We ran r2SCAN+rVV10 on La-doped tetragonal (P42/nmc) Hf₀.₅Zr₀.₅O₂ with La on 12.5% of cation sites and compensating vacancies on 3.12% of O sites (clamped to the polar phase's (111) plane at -2% biaxial strain, in its own lowest orientation, one quasi-random Hf14Zr14La4O62 cell) (remark: this method missed its lab check; the tetragonal cell is distorted, and is tetragonal only on average) and found that its energy relative to the antipolar Pbca film is -31.7 meV per formula unit.